{"compound": "Na7Sr8Mn8CuH48", "space_group": "Imm2", "method": "r²SCAN", "modulus of rigidity (G) [GPa]": 22, "elastic modulus (E) [GPa]": 54}
{"compound": "Nb2GaC MAX phase", "space_group": "P63/mmc", "method": "r²SCAN", "modulus of rigidity (G) [GPa]": 112, "elastic modulus (E) [GPa]": 280}
{"compound": "Sr4Sn2Se9", "space_group": "Pbam", "method": "r2SCAN+rVV10", "modulus of rigidity (G) [GPa]": 24, "elastic modulus (E) [GPa]": 59}
{"compound": "Rb2Zr3Te6", "space_group": "C2/m", "method": "r2SCAN+rVV10", "modulus of rigidity (G) [GPa]": 18, "elastic modulus (E) [GPa]": 46}
{"compound": "RbPbBr3 (rubidium lead bromide)", "space_group": "Cmcm", "method": "r2SCAN+rVV10", "modulus of rigidity (G) [GPa]": 8, "elastic modulus (E) [GPa]": 22}
{"compound": "HfCu2P2", "space_group": "P-3m1", "method": "r²SCAN", "modulus of rigidity (G) [GPa]": 70, "elastic modulus (E) [GPa]": 180}
{"compound": "Y6Co2In", "space_group": "Immm", "method": "r²SCAN", "modulus of rigidity (G) [GPa]": 30, "elastic modulus (E) [GPa]": 77}
{"compound": "ordered Mg0.75Hg0.25O", "space_group": "Pm-3m", "method": "r²SCAN", "modulus of rigidity (G) [GPa]": 68, "elastic modulus (E) [GPa]": 179}